Computed values

| Crystal | Symmetry | System | Functional | ΔEf [eV atom⁻¹] | experiment |
|---|---|---|---|---|---|
| monoclinic Li4(OH)3Br | #11 | - | r2SCAN meta-GGA | -1.68 | - |
| monoclinic potassium tetratitanate | #12 | - | HSE06 hybrid DFT | -2.98 | - |
| juangodoyite Na2Cu(CO3)2 | #14 | - | r2SCAN+U | -1.67 | - |
| HgSbAs | R3m | - | rev-vdW-DF2 | 0.06 | - |
| monoclinic ZrSnO4 (zirconium tin oxide) | #13 | - | r2SCAN meta-GGA | -2.77 | - |
| zirconium sulfocarbide MAX phase | #194 | - | r2SCAN meta-GGA | -1.55 | - |
| tetragonal Rb3Au2Br (rubidium gold bromide) | #139 | - | r2SCAN meta-GGA | -0.83 | - |
| orthorhombic TaNiTe5 (tantalum nickel telluride) | #63 | - | r2SCAN+rVV10 | -0.33 | - |
| orthorhombic sodium tetrahydridoborate | #62 | - | r2SCAN meta-GGA | -0.38 | NaBH4 (Fm-3m): formation enthalpy -188.6 kJ/mol, or -0.3258 eV/atom (298 K) |
| antifluorite dimagnesium silicide | - | - | r2SCAN0 | -0.22 | formation enthalpy -63.59 kJ/mol (cubic) |
| Rb4OBr2 | I4/mmm | - | r2SCAN+rVV10 | -1.62 | - |
| rhombohedral SmFe2H6 (samarium iron hydride) | #160 | spin-restricted | r2SCAN meta-GGA | -0.11 | - |